We ran r²SCAN on SiGe (R-3m) (+1.5% uniaxial strain along [0001], other dimensions held) and found that its directionally averaged hole effective mass (harmonic mean) is 0.162 mₑ.